Formula, Space group, System, Functional, Remark, Result
Al2O3, -, "recoiling O atom, corundum structure, bonded to 4 Al, 190-atom cell at 0 K, kicked along [-0.57 1 -0.43 -0.25], 48° from pointing at a bonded neighbour, on a line that passes 1.1 Å from the O atom 4.5 Å ahead, one trajectory after a recoil of 32.6 eV", r2SCAN molecular dynamics, -, potential energy over the perfect crystal's (at 27.89 fs) 22.52 eV; potential energy over the perfect crystal's (at 42.28 fs) 23.51 eV; potential energy over the perfect crystal's (at 63.4 fs) 23.65 eV; potential energy over the perfect crystal's (at 92.27 fs) 20.55 eV; potential energy over the perfect crystal's (at 140.02 fs) 19.63 eV; potential energy over the perfect crystal's (at 211.27 fs) 18.22 eV
SiC, No. 186, "Si PKA, 4H polytype, PKA on one of the inequivalent sites with 4 C nearest neighbors, 192-atom supercell at 0 K, recoil along [-0.2 -0.8 1 0.35], 54° from the direction to a bonded neighbor, impact parameter 0.7 Å with the Si atom 4.3 Å ahead, single trajectory at a PKA energy of 67.5 eV", r2SCAN, not checked against measurements, potential energy over the perfect crystal's (at the trajectory's highest frame) 54.72 eV
Si3N4, -, "recoiling N atom, β-Si3N4 structure, off the threefold axes, bonded to 3 Si, 182-atom cell at 0 K, kicked about 3° off the line of one of its bonds, away from that neighbour, 54° from pointing at a bonded neighbour, 93° from the c axis, on a line that passes 0.2 Å from the N atom 4.2 Å ahead, one trajectory after a recoil of 20.6 eV", PBEsol on r2SCAN geometries, not checked against measurements, potential energy over the perfect crystal's (at the trajectory's highest frame) 15.22 eV
SiO2, -, "O PKA, alpha-quartz phase, 2 bonds to Si, simulation cell of 180 atoms at 0 K, initial velocity roughly 3° from [11-20] and 22° from head-on to a bonded neighbour, O atom 4.9 Å forward along that line and 0.3 Å off it, one run with recoil energy 39.1 eV", HSE06 on r2SCAN geometries, not checked against measurements, potential energy over the perfect crystal's (at the trajectory's highest frame) 28.83 eV
MgO, No. 225, "O PKA, struck atom bonded to 6 Mg, 35.7 eV transferred, single event, 184 atoms per cell, 0 K, initial momentum along [-0.38 0.53 1], 33° off the direction to a bonded atom, Mg lying 1.8 Å downrange at a lateral offset of 1.1 Å", r2SCAN, not checked against measurements, potential energy over the perfect crystal's (at the trajectory's highest frame) 27.39 eV
SiGe, F-43m, "recoiling Ge atom, bonded to 4 Si, 144-atom cell at 0 K, kicked about 3° off [-1-1-1], 3° from pointing at a bonded neighbour, on a line that passes 0.1 Å from the Si atom 2.4 Å ahead, one trajectory after a recoil of 11.9 eV", PBEsol on r2SCAN geometries, not checked against measurements, potential energy over the perfect crystal's (at the trajectory's highest frame) 8.06 eV
Si, Fd-3m, "recoiling Si atom, bonded to 4 Si, 144-atom cell at 0 K, kicked along [1 0.28 0.54], 26° from pointing at a bonded neighbour, on a line that passes 1.0 Å from the Si atom 2.1 Å ahead, one trajectory after a recoil of 20.6 eV", RPBE on r2SCAN geometries, not checked against measurements, potential energy over the perfect crystal's (at the trajectory's highest frame) 16.00 eV
GaN, No. 186, "Ga PKA, wurtzite, PKA bonded to 4 N, 192-atom supercell at 0 K, launched away from a bonded neighbor about 3° off that bond axis, 67° from the direction to a bonded neighbor, 72° from the c axis, impact parameter 1.3 Å with the Ga atom 4.3 Å ahead, single trajectory at a PKA energy of 24.8 eV", r2SCAN, not checked against measurements, potential energy over the perfect crystal's (at the trajectory's highest frame) 19.69 eV